First-principles data

Cs2Na2B10O17 (C2/c) was studied in r2SCAN meta-GGA, where its E_f equals -2.6 eV per atom.
Y2Sc3Rh2 (C2/m) was studied in Meep, on r2SCAN, where its photomask dense-line image contrast equals 94.0 % and its mask's best-focus shift between two pitches equals 11.0 nm.
Within r2SCAN meta-GGA, Sc3P2Te (P63/mmc) is found to have a second-largest principal plasma energy ħω_p as a fraction of the largest of 1, a fraction of incident solar radiation absorbed by a flat surface of 59 %, a T_vis (daylight, 10 nm thick film) of 43 %, a negative of the ratio of the real to the imaginary part of the permittivity at 633 nm of 0.00, an optical reflectance for 633 nm light of 31 % and a reflectance contrast between polarisations at 633 nm of 12 points.
Within r2SCAN+rVV10, Sc₂BiO₂(101) surface (No. 139) is found to have an E_vac − E_F of 4.1 eV.
IrMgSr₂O₆ (No. 87) was studied in r2SCAN meta-GGA, where its total magnetic moment per atom equals 0.0 μB per atom.
ZnCd₄Te₅ (No. 82) (temperature: 300) was studied in HSE06 hybrid DFT, where its HSE06 lattice thermal conductivity κ_lat in the c direction at room temperature from the phonon Boltzmann equation equals 4.84 W/(m·K) and its increase in lattice thermal conductivity on isotopic purification at room temperature (HSE06) equals 1.0 %.
NiK₂P₂ (No. 63) (plane: (0 0 1), donors: 5, acceptors: 5, bias: 0.3, permittivity: 12.7) was studied in r2SCAN with spin-orbit coupling, where its theoretical E_g^dir − E_g equals 0.05 eV and its m*_DOS,e (n side) equals 5.00 m_0.
RuLa₅Te₄ (No. 87) was studied in HSE06 hybrid DFT, where its largest local moment equals 0.04 μ_B and its μ_0M equals 0.02 T.
Within r2SCAN+rVV10 with independent particles and HSE06's gap, at 589 nm, Mg2TeSe (R3m) is found to have a birefringence at 589 nm (if below the direct band gap) of 0.010 and a refractive index at 589 nm (for photon energies below the direct gap) of 2.31.
wurtzite InP was studied in AMSET without the carriers' screening of phonons (r2SCAN's bands fitted to HSE06's, with spin-orbit coupling), where its AMSET-calculated hole mobility μ_h at 600 K equals 36 cm² V⁻¹ s⁻¹, its maximum p-type power factor at 600 K from AMSET equals 25.5 μW/(cm K²), its Seebeck coefficient calculated with AMSET at 600 K and a hole concentration of 10¹⁹ cm⁻³ equals 396 μV/K, its p-type zT_max at 600 K for an assumed κ_lat equals 0.72, its μ_h (AMSET, 600 K, second-best axis) equals 40 cm² V⁻¹ s⁻¹ and its inverse hole lifetime due to polar phonons in the impurity-free crystal at 600 K equals 61.1 per ps.
ReLa₂O₅(211) surface (No. 87) was studied in r2SCAN meta-GGA, where its γ_surf equals 0.8 J m⁻².
LuLiTeS (No. 156) was studied in r2SCAN meta-GGA, where its bulk modulus equals 43 GPa.
Within r2SCAN meta-GGA, HfSnSe3 (Pnma) is found to have a r2SCAN λ_ep at 0.05 e⁻/atom doping of 0.317, a r2SCAN logarithmically averaged phonon energy ħω_log with 0.05 added electrons per atom of 9.0 meV, a r2SCAN superconducting transition temperature from anisotropic theory with 0.05 added electrons per atom of 0.2 K and a T_c at 0.05 e/atom electron doping (r2SCAN) of 0.0 K.
Within HSE06 hybrid DFT, CeLi₂P₂ (No. 164) is found to have a theoretical smallest direct band-gap energy E_g,dir of 1.81 eV.
Sn₂Fe₁₃ (No. 2) was studied in r2SCAN meta-GGA, where its bulk modulus equals 149 GPa.
Within r2SCAN+rVV10, InPb₄Te₅ (No. 139) is found to have a total magnetic moment per atom of 0.0 μB per atom.